First-principles data

A Zn atom (bonded to 4 O at 1.93 to 2.00 Å) (the lower in coupling of 2 such) in amorphous In-Zn-O with In:Zn = 1:5 (defect-free, melt-quenched sample 2) was studied in HSE06 on r2SCAN geometries (remark: such values missed their lab check; a learned potential made the glass), where its electric quadrupole interaction constant C_Q(⁶⁷Zn) equals -8.6 MHz. A Zn atom (bonded to 4 O at 1.89 to 2.16 Å) in amorphous Ga-Zn oxide (Ga:Zn = 1:2) (defect-free, quenched sample 1) was studied in r2SCAN with semicore states (remark: such values missed their lab check; a learned potential made the glass), where its electric quadrupole interaction constant C_Q(⁶⁷Zn) equals -18.0 MHz. Within HSE06 on r2SCAN geometries, a Zn atom (bonded to 4 O; 2.70 Å from the defect) at interstitial H (charge -1; as a hydroxyl; nearest metals Ga at 2.4 Å, Ga at 2.5 Å, Zn at 2.6 Å, Zn at 2.7 Å and In at 2.8 Å) in non-crystalline In–Ga–Zn oxide with [In]:[Ga]:[Zn] = 1:3:2 (remark: such values missed their lab check; a learned potential made the glass; metals trap two of the electrons, and in HSE06 such forms are almost never as stable as charge +1) is found to have an electric quadrupole interaction constant C_Q(⁶⁷Zn) of -30.5 MHz. Within DFT (r2SCAN), a Zn atom (bonded to 4 O; 3.44 Å from the defect) at interstitial H (charge -1; as H on metal; nearest metals Zn at 1.7 Å, In at 2.0 Å, In at 2.8 Å, In at 3.0 Å and Zn at 3.1 Å) in non-crystalline In–Ga–Zn oxide with [In]:[Ga]:[Zn] = 5:1:6 (remark: such values missed their lab check; a learned potential made the glass; usually not the lowest form at this charge) is found to have an electric quadrupole interaction constant C_Q(⁶⁷Zn) of 17.1 MHz and an electric-field-gradient (EFG) asymmetry η of 0.48. Within HSE06 on r2SCAN geometries, a Zn atom (bonded to 4 O; 3.97 Å from the defect) at an O vacancy holding one H (charge +1; as H on metal; the missing O was bonded to 2 In, 1 Ga and 1 Zn; nearest metals In at 2.0 Å, Zn at 2.1 Å, Ga at 2.2 Å, In at 2.8 Å and Zn at 3.2 Å) in non-crystalline InGaZnO4 (remark: such values missed their lab check; a learned potential made the glass; the sign means little, as η is near 1) is found to have an electric quadrupole interaction constant C_Q(⁶⁷Zn) of -18.8 MHz. Within LAK on r2SCAN geometries, a Zn atom (bonded to 4 O and 1 H; to 5 O without the defect; 2.05 Å from the defect) at an O vacancy holding one H (charge +1; as H on metal; the missing O was bonded to 2 Ga and 2 Zn; nearest metals Ga at 1.8 Å, Ga at 2.3 Å, Zn at 2.3 Å, Zn at 2.5 Å and Zn at 3.2 Å) in amorphous In-Ga-Zn oxide (In:Ga:Zn = 1:3:6) (remark: such values missed their lab check; a learned potential made the glass) is found to have an electric quadrupole interaction constant C_Q(⁶⁷Zn) of -22.9 MHz. A Zn atom (bonded to 4 O at 1.91 to 2.00 Å) (the higher in coupling of 2 such) in amorphous In-Ga-Zn oxide (In:Ga:Zn = 4:2:3) (defect-free, quenched sample 3) was studied in HSE06 on r2SCAN geometries (remark: such values missed their lab check; a learned potential made the glass), where its electric quadrupole interaction constant C_Q(⁶⁷Zn) equals 18.3 MHz. A Zn atom (bonded to 4 O; 3.64 Å from the defect) at an O vacancy (charge +2; the missing O was bonded to 4 In; nearest metals In at 2.1 Å, In at 2.5 Å, In at 2.6 Å, In at 2.7 Å and Zn at 3.6 Å) in non-crystalline In–Ga–Zn oxide with [In]:[Ga]:[Zn] = 2:1:1 was studied in DFT (r2SCAN) (remark: such values missed their lab check; a learned potential made the glass), where its electric quadrupole interaction constant C_Q(⁶⁷Zn) equals 22.4 MHz and its electric-field-gradient (EFG) asymmetry η equals 0.18.